{"compound": "NO on the Ru(0001) surface at a cod precoverage of 1.3 molecules nm⁻²", "system": "1.59 nm² cell, cod: 1,5-cyclooctadiene", "method": "r2SCAN+rVV10//rev-vdW-DF2", "remark": "the same calculation in rev-vdW-DF2 missed its lab check on clean surfaces; the clean surface's cell may differ in width", "adsorption energy relative to that on the clean surface (positive = destabilized) [eV]": -0.13}
{"compound": "O3 adsorbed on Rh(211) precovered with 1.7 hfac per nm²", "system": "1.78 nm² cell, hfac: hexafluoroacetylacetonate", "method": "rev-vdW-DF2", "remark": "this method missed its lab check on clean surfaces; it may split as it lands; an adsorbed state may be short-lived; the layer has a lower arrangement that the search missed; the search may have missed a lower arrangement of the layer; the clean surface's cell may differ in width", "adsorption energy relative to that on the clean surface (positive = destabilized) [eV]": 0.03}
{"compound": "SiH4 adsorbed on Mo(110) precovered with 6.2 I per nm²", "system": "1.12 nm² cell", "method": "r2SCAN+rVV10//rev-vdW-DF2", "remark": "the same calculation in rev-vdW-DF2 missed its lab check on clean surfaces; the layer rearranges into a higher form than its reference, and a lower one may exist; it may split as it lands; an adsorbed state may be short-lived", "adsorption energy relative to that on the clean surface (positive = destabilized) [eV]": 2.29}
{"compound": "SiH2Cl2* on Co/Si-terminated CoSi(100) precovered with 4.3 PF3/nm²", "system": "surface cell area 1.17 nm²", "method": "optB88-vdW//rev-vdW-DF2", "remark": "the same calculation in rev-vdW-DF2 missed its lab check on clean surfaces; an adsorbed state may be short-lived; it may split as it lands", "adsorption energy relative to that on the clean surface (positive = destabilized) [eV]": 0.70}
{"compound": "Sc(Me-amd)Cp2 adsorbed on Al/Sc-terminated Al3Sc(111) precovered with 10.3 Sc per nm²", "system": "2.03 nm² cell, Me-amd: N,N'-dimethylacetamidinate", "method": "optB88-vdW//rev-vdW-DF2", "remark": "the same calculation in rev-vdW-DF2 missed its lab check on clean surfaces; the program warned about an electronic state; an adsorbate's ring lies on the surface, and has nearly left its metal; an adsorbed state may be short-lived; it may split as it lands; it binds differently on the clean surface", "adsorption energy relative to that on the clean surface (positive = destabilized) [eV]": -2.94}
{"compound": "OH adsorbed on Ir(111) precovered with 1.9 acac per nm²", "system": "1.61 nm² cell, acac: acetylacetonate", "method": "optB88-vdW//rev-vdW-DF2", "remark": "the same calculation in rev-vdW-DF2 missed its lab check on clean surfaces; the clean surface's cell may differ in width", "adsorption energy relative to that on the clean surface (positive = destabilized) [eV]": -0.22}
{"compound": "MoF5 on the Si-terminated (110) surface of Mo3Si precovered with 5.2 I/nm²", "system": "surface cell area 1.35 nm²", "method": "optB88-vdW//rev-vdW-DF2", "remark": "the same calculation in rev-vdW-DF2 missed its lab check on clean surfaces; an adsorbed state may be short-lived", "adsorption energy relative to that on the clean surface (positive = destabilized) [eV]": 0.68}